Calculated properties

| compound | symmetry | case | theory | remark | result |
|---|---|---|---|---|---|
| SrRuO₃ (SRO) | Imma, No. 74 | fluorine atom occupying an oxygen lattice site (5-fold site), 1-in-18 replacement | WC | - | density of states within about 0.4 eV of the Fermi level 0.543 states/eV per atom; spin polarisation near the Fermi level -20.43 %; net spin moment of the cell 9.8 μB; largest spin moment on one atom 1.198 μB |
| ordered NiPS₁.₅Te₁.₅ | Cm, No. 8 | - | rev-vdW-DF2 | - | mean spacing of the layers 6.329 Å |
| ordered Sn₀.₅Ge₀.₅Te₀.₇₅Se₀.₂₅ | Cm, No. 8 | - | DFT-PBEsol | doubtful: the cell and its end members may not have kept one structure | energy of mixing from SnGeTe2 and SnGeSe2 in the Cm structure 5.536 meV/atom |
| rock-salt NaF | Fm-3m | (110) surface, 11.3 Å film | WC | doubtful: it includes the strain energy of another functional's geometry | surface energy 0.62 J/m2 |
| 1T-PtSSe | - | 2D slab, layer count 1 | MACE-MPA-0 (machine-learned potential) | doubtful: it includes the strain energy of another functional's geometry | energy of formation -0.33 eV/atom |
| (001) cubic scandium nitride surface | - | 11.3 Å thin film | DFT-PBEsol | - | work function 3.32 eV |
| AuCu₃Sn₄ | P3̄m1, No. 164 | germanium atom occupying a tin lattice site (next to 3 Au and 3 Cu), 25% Ge-doped | DFT-PBE | - | density of states within about 0.4 eV of the Fermi level 0.332 states/eV per atom |
| ordered Mo₀.₅W₀.₅SSe | - | 2D slab | DFT-PBEsol | - | lattice constant a 3.207 Å; mean distance to the nearest neighbour 2.436 Å; height between the outermost atoms 3.235 Å; mean distance from W to its 6 nearest neighbours 2.459 Å; mean distance from Mo to its 6 nearest neighbours 2.458 Å |